Within harmonic transition-state theory on rev-vdW-DF2, the elementary step AlCl3* + * → AlCl2* + Cl* on Mo(111) (remark: this method missed its lab check on barriers; it probably has a faster way to split) is found to have a log10 of the rate constant of the forward reaction in s⁻¹ at 200 °C of 9.4, a log10 of the rate constant of the forward reaction in s⁻¹ at 300 °C of 9.9, a log10 of the rate constant of the forward reaction in s⁻¹ at 400 °C of 10.3, a log10 of the site-normalized backward rate constant in s⁻¹ at unit coverages, 300 °C of 7.6 and a log10 of the reaction probability per gas-surface collision at 300 °C of 0.0.
the migration of the cyclo[CCHCHCHCH] ligand from Rh(cyclo[CCHCHCHCH])(cod)* onto the Rh(111) surface, leaving Rh(cod)* (cod: 1,5-cyclooctadiene) was studied in harmonic transition-state theory on rev-vdW-DF2 (remark: this method missed its lab check on barriers), where its log10 of the rate constant of the forward reaction in s⁻¹ at 200 °C equals 5.7, its log10 of the rate constant of the forward reaction in s⁻¹ at 300 °C equals 7.0, its log10 of the rate constant of the forward reaction in s⁻¹ at 400 °C equals 7.9 and its log10 of the site-normalized backward rate constant in s⁻¹ at unit coverages, 300 °C equals 11.1.
Within harmonic transition-state theory on r²SCAN+rVV10//rev-vdW-DF2, the dissociation step *CH2CO → *CH2 + *CO on the (0001) facet of Ru (remark: the same calculation in rev-vdW-DF2 missed its lab check on barriers; no saddle, as the path falls straight to the products) is found to have a log10 of the rate constant of the forward reaction in s⁻¹ at 200 °C of 9.8, a log10 of the rate constant of the forward reaction in s⁻¹ at 300 °C of 10.5, a log10 of the rate constant of the forward reaction in s⁻¹ at 400 °C of 11.0, a log10 of the site-normalized backward rate constant in s⁻¹ at unit coverages, 300 °C of 2.2 and a log10 of the reaction probability per gas-surface collision at 300 °C of 0.0.